{"formula": "Ga3AlP4", "sg": "Pmm2", "case": "neutral Al-on-Ga antisite (site 2 of 2), 32-atom cell, from the pure elements", "xc": "SevenNet-0 (machine-learned potential)", "energy of formation [eV]": -0.47}
{"formula": "W4GeSi7", "sg": "Pm", "case": "In substituting for Si (site 4 of 7), 14.3% In", "xc": "PBE", "a-axis length [angstrom]": 4.694, "b lattice parameter [angstrom]": 4.630, "c-axis lattice parameter [angstrom]": 8.114, "average bond length at the dopant site (10 nearest neighbors) [angstrom]": 2.764, "relative variation of the volume per atom [%]": 5.735}
{"formula": "GeSiO4(110) slab", "sg": "C222_1, No. 20", "case": "14.9-Å-thick slab", "xc": "r2SCAN", "EA [eV]": 3.68}
{"formula": "TaAl", "sg": "P4/mmm, No. 123", "xc": "PBEsol", "average DOS within approximately ±0.2 eV of the Fermi level [states/eV per atom]": 0.379, "mean carrier speed at the Fermi energy [10⁵ m/s]": 6.057}